First-principles data

When K4OF2 (Pbam, orthorhombic) is calculated with DFT-r2SCAN, the m_e* (DOS) is 0.52 m_e, the effective density of states in the conduction band at 300 K is 9.4e+18 cm⁻³, the splitting between the lowest and second-lowest conduction bands is 0.88 eV, the effective mass of holes is 9.6 m_e, the density-of-states mass m_d* for holes is 19 m_e and the effective density of states in the valence band at 300 K is 2.1e+21 cm⁻³. When CrN2 (P6_3/mmc, hexagonal) is calculated with DFT-r2SCAN, the m_e* (DOS) is 5.0 m_e, the effective density of states in the conduction band at 300 K is 2.8e+20 cm⁻³, the splitting between the lowest and second-lowest conduction bands is 0.00 eV, the effective mass of holes is 0.69 m_e, the density-of-states mass m_d* for holes is 1.7 m_e and the effective density of states in the valence band at 300 K is 5.8e+19 cm⁻³. We ran DFT-r2SCAN on ErBiW2O9 (Pnma, orthorhombic) and found that its m_e* (DOS) is 1.9 m_e, its effective density of states in the conduction band at 300 K is 6.8e+19 cm⁻³, its splitting between the lowest and second-lowest conduction bands is 0.00 eV, its effective mass of holes is 4.2 m_e, its density-of-states mass m_d* for holes is 6.7 m_e and its effective density of states in the valence band at 300 K is 4.4e+20 cm⁻³. We ran r²SCAN+rVV10 on Na3PuCl8 (P2) and found that its m_e* (DOS) is 17 m_e, its effective density of states in the conduction band at 300 K is 1.8e+21 cm⁻³, its energy separation to the next conduction band of the same spin is 0.35 eV, its effective mass of holes is 18 m_e, its density-of-states mass m_d* for holes is 10 m_e and its effective density of states in the valence band at 300 K is 8e+20 cm⁻³. When LiVOF4 (P2_1/c, monoclinic) is calculated with DFT-r2SCAN, the m_e* (DOS) is 34 m_e, the effective density of states in the conduction band at 300 K is 4.9e+21 cm⁻³, the splitting between the lowest and second-lowest conduction bands is 0.00 eV, the effective mass of holes is 18 m_e, the density-of-states mass m_d* for holes is 20 m_e and the effective density of states in the valence band at 300 K is 2.2e+21 cm⁻³. When LiTaSe3 (C2) is calculated with DFT-r2SCAN, the m_e* (DOS) is 1.4 m_e, the effective density of states in the conduction band at 300 K is 4.3e+19 cm⁻³, the splitting between the lowest and second-lowest conduction bands is 0.18 eV, the effective mass of holes is 1.1 m_e, the density-of-states mass m_d* for holes is 4.0 m_e and the effective density of states in the valence band at 300 K is 2e+20 cm⁻³. When Rb3Dy2TmO6 (C2/m) is calculated with DFT-r2SCAN, the m_e* (DOS) is 1.3 m_e, the effective density of states in the conduction band at 300 K is 3.7e+19 cm⁻³, the splitting between the lowest and second-lowest conduction bands is 0.92 eV, the effective mass of holes is 2.3 m_e, the density-of-states mass m_d* for holes is 6.8 m_e and the effective density of states in the valence band at 300 K is 4.4e+20 cm⁻³. When orthorhombic perovskite PrRuO3 is calculated with DFT-r2SCAN, the m_e* (DOS) is 4.3 m_e, the effective density of states in the conduction band at 300 K is 2.3e+20 cm⁻³, the energy separation to the next conduction band of the same spin is 0.00 eV, the effective mass of holes is 2.5 m_e, the density-of-states mass m_d* for holes is 8.9 m_e and the effective density of states in the valence band at 300 K is 6.6e+20 cm⁻³. When BaTiV2O8 (P-3m1, trigonal) is calculated with DFT-r2SCAN, the m_e* (DOS) is 2.3 m_e, the effective density of states in the conduction band at 300 K is 8.8e+19 cm⁻³, the splitting between the lowest and second-lowest conduction bands is 0.00 eV, the effective mass of holes is 2.2 m_e, the density-of-states mass m_d* for holes is 4.0 m_e and the effective density of states in the valence band at 300 K is 2e+20 cm⁻³. We ran DFT-r2SCAN on Ba3Cu2F12 (Pnnm) and found that its m_e* (DOS) is 21 m_e, its effective density of states in the conduction band at 300 K is 2.4e+21 cm⁻³, its energy separation to the next conduction band of the same spin is 0.00 eV, its density-of-states mass m_d* for holes is 20 m_e, its effective density of states in the valence band at 300 K is 2.3e+21 cm⁻³ and its splitting between the top valence band and the next same-spin band is 0.00 eV. When AgC2N3 (Pnma, orthorhombic) is calculated with r²SCAN+rVV10, the m_e* (DOS) is 2.5 m_e, the effective density of states in the conduction band at 300 K is 1e+20 cm⁻³, the splitting between the lowest and second-lowest conduction bands is 0.00 eV, the effective mass of holes is 2.7 m_e, the density-of-states mass m_d* for holes is 4.5 m_e and the effective density of states in the valence band at 300 K is 2.4e+20 cm⁻³. We ran r²SCAN+U+rVV10 on CdMnCl4 (R-3m) and found that its m_e* (DOS) is 0.29 m_e, its effective density of states in the conduction band at 300 K is 3.9e+18 cm⁻³, its energy separation to the next conduction band of the same spin is 1.32 eV, its energy offset to the CBM of the other spin channel is 0.11 eV, its effective mass of holes is 3.1 m_e and its density-of-states mass m_d* for holes is 4.0 m_e. When Ba2Cu2AlF11 (P3_2, trigonal) is calculated with DFT-r2SCAN, the m_e* (DOS) is 23 m_e, the effective density of states in the conduction band at 300 K is 2.7e+21 cm⁻³, the energy separation to the next conduction band of the same spin is 0.07 eV, the energy offset to the CBM of the other spin channel is 0.00 eV, the density-of-states mass m_d* for holes is 23 m_e and the effective density of states in the valence band at 300 K is 2.7e+21 cm⁻³. When Ba2CaRe2N6 (C2/m, monoclinic) is calculated with DFT-r2SCAN, the m_e* (DOS) is 3.2 m_e, the effective density of states in the conduction band at 300 K is 1.4e+20 cm⁻³, the splitting between the lowest and second-lowest conduction bands is 0.68 eV, the effective mass of holes is 2.5 m_e, the density-of-states mass m_d* for holes is 6.0 m_e and the effective density of states in the valence band at 300 K is 3.7e+20 cm⁻³. When BaAg2S2 (P-3m1) is calculated with DFT-r2SCAN, the m_e* (DOS) is 0.22 m_e, the effective density of states in the conduction band at 300 K is 2.5e+18 cm⁻³, the splitting between the lowest and second-lowest conduction bands is 1.63 eV, the effective mass of holes is 0.86 m_e, the density-of-states mass m_d* for holes is 1.6 m_e and the effective density of states in the valence band at 300 K is 5.1e+19 cm⁻³. When Rb2S2 (P-62m, hexagonal) is calculated with r²SCAN+rVV10, the m_e* (DOS) is 0.74 m_e, the effective density of states in the conduction band at 300 K is 1.6e+19 cm⁻³, the splitting between the lowest and second-lowest conduction bands is 0.26 eV, the effective mass of holes is 4.3 m_e, the density-of-states mass m_d* for holes is 8.3 m_e and the effective density of states in the valence band at 300 K is 6e+20 cm⁻³. We ran r²SCAN+rVV10 on Pb6WO6(BO3)2 (Cmcm, orthorhombic) and found that its m_e* (DOS) is 1.2 m_e, its effective density of states in the conduction band at 300 K is 3.2e+19 cm⁻³, its splitting between the lowest and second-lowest conduction bands is 0.17 eV, its effective mass of holes is 1.0 m_e, its density-of-states mass m_d* for holes is 1.2 m_e and its effective density of states in the valence band at 300 K is 3.2e+19 cm⁻³. When Sn2SCl2 (P2_1/m, monoclinic) is calculated with r²SCAN+rVV10, the m_e* (DOS) is 1.4 m_e, the effective density of states in the conduction band at 300 K is 4.4e+19 cm⁻³, the splitting between the lowest and second-lowest conduction bands is 0.26 eV, the effective mass of holes is 3.2 m_e, the density-of-states mass m_d* for holes is 4.4 m_e and the effective density of states in the valence band at 300 K is 2.3e+20 cm⁻³. We ran r²SCAN+U on Ca2DyUO6 (R3, rhombohedral) and found that its m_e* (DOS) is 7.7 m_e, its effective density of states in the conduction band at 300 K is 5.4e+20 cm⁻³, its energy separation to the next conduction band of the same spin is 0.00 eV, its energy offset to the CBM of the other spin channel is 0.20 eV, its density-of-states mass m_d* for holes is 38 m_e and its effective density of states in the valence band at 300 K is 5.8e+21 cm⁻³. We ran DFT-r2SCAN on GdAgO2 (P6_3/mmc, hexagonal) and found that its m_e* (DOS) is 0.69 m_e, its effective density of states in the conduction band at 300 K is 1.4e+19 cm⁻³, its energy separation to the next conduction band of the same spin is 0.55 eV, its effective mass of holes is 3.3 m_e, its density-of-states mass m_d* for holes is 15 m_e and its effective density of states in the valence band at 300 K is 1.4e+21 cm⁻³. When Li2NiMn(PO4)2 (P21/m) is calculated with r²SCAN+U, the m_e* (DOS) is 14 m_e, the effective density of states in the conduction band at 300 K is 1.4e+21 cm⁻³, the energy separation to the next conduction band of the same spin is 0.19 eV, the density-of-states mass m_d* for holes is 19 m_e, the effective density of states in the valence band at 300 K is 2e+21 cm⁻³ and the splitting between the top valence band and the next same-spin band is 0.12 eV. We ran r²SCAN+rVV10 on Li3VO4·8H2O (P1, triclinic) and found that its m_e* (DOS) is 20 m_e, its effective density of states in the conduction band at 300 K is 2.2e+21 cm⁻³, its splitting between the lowest and second-lowest conduction bands is 0.00 eV, its effective mass of holes is 24 m_e, its density-of-states mass m_d* for holes is 18 m_e and its effective density of states in the valence band at 300 K is 1.9e+21 cm⁻³. When CaO (Cmcm, orthorhombic) is calculated with DFT-r2SCAN, the m_e* (DOS) is 0.56 m_e, the effective density of states in the conduction band at 300 K is 1.1e+19 cm⁻³, the splitting between the lowest and second-lowest conduction bands is 1.56 eV, the effective mass of holes is 1.0 m_e, the density-of-states mass m_d* for holes is 1.7 m_e and the effective density of states in the valence band at 300 K is 5.3e+19 cm⁻³. When NaIn(AsO4)F (C2/c) is calculated with DFT-r2SCAN, the m_e* (DOS) is 0.42 m_e, the effective density of states in the conduction band at 300 K is 6.8e+18 cm⁻³, the splitting between the lowest and second-lowest conduction bands is 2.49 eV, the effective mass of holes is 4.5 m_e, the density-of-states mass m_d* for holes is 5.7 m_e and the effective density of states in the valence band at 300 K is 3.4e+20 cm⁻³.